| Formula | Space group | System | Theory | Remark | Result |
|---|---|---|---|---|---|
| ScBi2BO6 | R3 | - | PET-OMat-S (machine-learned potential) | - | volume 14.4 Å³ per atom |
| Ga2AlN3 | Cm | +3% axial strain along [100] at fixed cross-section | GGA-PBE | - | me* 0.19 m_e |
| ErZnPb | F-43m | biaxial ε∥ = +1.5%, (001) plane | LDA | not the ground state | calculated band gap Eg 0.00 eV |
| NbWCo6 | P-6m2 | biaxial ε∥ = -1.2%, (0001) plane | MACE-MPA-0 (machine-learned potential) | - | volume 11.7 Å³ per atom |
| MnCu2 | Pnma | - | GGA-PBE | - | density of states N(E) averaged over approximately EF ± 0.4 eV 0.631 states/eV per atom; maximum local spin moment 3.246 μB |
| YLuO3 | P3m1 | - | MACE-MPA-0 (machine-learned potential) | without LO-TO splitting | ω_max(Γ) 493 cm⁻¹ |
| SbVSe4 | P-6m2 | - | optB88-vdW | doubtful | density of states at the Fermi level 0.355 states/eV per atom |
| ordered Si0.5Ge0.5 | P6_3/mmc | - | PET-OMAD-S (machine-learned potential) | - | ΔE (vs. Cc phase) 263.7 meV/atom |
| WMo | Cmme | -0.8% biaxial strain in the (001) plane | GGA-PBEsol | - | lowest optical-branch frequency at the BZ center (negative for an imaginary mode) 103.2 cm⁻¹ |
| SnGeSeTe | R3m | - | GGA-PBEsol | - | a-axis length 4.177 Å; lattice constant c 20.87 Å; density 6.284 g/cm^3; avg. NN distance rNN 2.850 Å; d_min(Ge–first shell) 2.851 Å; longest center-to-vertex distance in the Ge coordination polyhedron 2.975 Å |
| GeGa2Te4 | R-3m | - | r²SCAN+rVV10 | - | volume 27.0 Å³ per atom |
| ordered Ge1.5Si1.5N4 | P-6 | - | GGA-PBEsol | doubtful | hole effective mass mh* harmonically averaged over directions 4.397 m_e |
| layered LiTiO2 | R-3m | on the lattice of LiMoO2 | WC | - | density of states N(E) averaged over approximately EF ± 0.2 eV 0.305 states/eV per atom; ⟨vF⟩ 4.784 10⁵ m/s |
| HfZrTi2O8 | Pmm2 | at 7.5 GPa | GGA-PBE | - | calculated band gap Eg 2.27 eV |
| HfSSe | P3m1 | +2% axial strain along [11-20] at fixed cross-section | PBE+D3(BJ) | - | avg. NN distance rNN 2.583 Å; d_min(Hf–first shell) 2.540 Å; longest center-to-vertex distance in the Hf coordination polyhedron 2.685 Å |
| Hg2AsI | R3m | +0.8% biaxial strain in the (0001) plane | GGA-PBE | - | density of states N(E) averaged over approximately EF ± 0.2 eV 0.081 states/eV per atom; elastic strain energy 1.022 meV/atom; mean in-plane stress σ∥ (positive = tensile) 0.545 GPa |